Simulation summary

Calculations on La4Al3 (R-3) with r²SCAN yield a density of states N(E) averaged over approximately EF ± 0.4 eV of 0.916 states/eV per atom, an arithmetic mean of the Voigt and Reuss shear moduli of 18.54 GPa, an E_VRH of 49.04 GPa, an elastic constant C11 of 77.68 GPa, an elastic constant C12 of 38.35 GPa and an elastic constant C13 of 23.26 GPa.

With vdW-DF-cx, we obtain for rhombohedral zirconium tantalum carbide (Zr₃Ta₄C₇) (R3m) ((0001)-plane biaxial strain: -4.5%) a density of states N(E) averaged over approximately EF ± 0.4 eV of 0.266 states/eV per atom.

Calculations on orthorhombic HfTaW₆S₁₂Se₄ (Imm2) (at 0.5 GPa) with r²SCAN yield a density of states N(E) averaged over approximately EF ± 0.4 eV of 0.164 states/eV per atom.

With r²SCAN+rVV10, we obtain for orthorhombic RuCo₂PtRh₂Al₆ (Pmm2) a density of states N(E) averaged over approximately EF ± 0.4 eV of 0.323 states/eV per atom.

Calculations on monoclinic NbSn₃S₅Se₃ (Cm) with LAK yield a density of states N(E) averaged over approximately EF ± 0.4 eV of 0.309 states/eV per atom.

With LDA, we obtain for Hf3SnO2 (C2/m) a density of states N(E) averaged over approximately EF ± 0.4 eV of 0.392 states/eV per atom.

Calculations on Cu9In2Ge (P4/mmm) with LDA yield a density of states N(E) averaged over approximately EF ± 0.4 eV of 0.295 states/eV per atom.

Calculations on monoclinic intermetallic La₄Pd₃Rh (Cm) (Cm ordering) with PBEsol yield a density of states N(E) averaged over approximately EF ± 0.4 eV of 0.681 states/eV per atom.

Calculations on trigonal Re₂Pt₂Se₅Te₃ (P3m1) with rVV10 yield a density of states N(E) averaged over approximately EF ± 0.4 eV of 0.603 states/eV per atom and a spin polarization near the Fermi level of 13.09 %.

Calculations on monoclinic Ti₂Co₂SiGe (Pm) (Pm ordering, 42% unlike pairs) with HSE06 yield a density of states N(E) averaged over approximately EF ± 0.4 eV of 0.501 states/eV per atom.

With r²SCAN, we obtain for monoclinic Sc₄Mn₂Fe₂Si₃Ge (Pm) ((010)-plane biaxial strain: -1.5%) a density of states N(E) averaged over approximately EF ± 0.4 eV of 0.659 states/eV per atom, a spin polarization near the Fermi level of -15.27 %, a maximum local spin moment of 3.467 μB, an energy relative to the unstrained structure of 3.809 meV per atom and a mean in-plane stress (negative in compression) of -2.665 GPa.

With LDA, we obtain for trigonal In₄B₂N₅As (P3m1) a density of states N(E) averaged over approximately EF ± 0.4 eV of 0.181 states/eV per atom.

With LDA, we obtain for monoclinic titanium tantalum niobium sulfide (TiTa₂NbS₈) (P2/m) a density of states N(E) averaged over approximately EF ± 0.4 eV of 0.490 states/eV per atom.

Calculations on Nb3VCr2Co2 (Pmm2) with HSE06 yield a density of states N(E) averaged over approximately EF ± 0.4 eV of 0.524 states/eV per atom.

Calculations on HfTi3Co2Au2 (Cm) (at 15 GPa) with HSE06 yield a density of states N(E) averaged over approximately EF ± 0.4 eV of 0.455 states/eV per atom.

With PBEsol, we obtain for tetragonal lanthanum iron tin nitride (LaFeSnN) (P4/nmm) (FM spin arrangement) a density of states N(E) averaged over approximately EF ± 0.4 eV of 0.463 states/eV per atom, a spin polarization near the Fermi level of -22.56 % and a maximum local spin moment of 2.162 μB.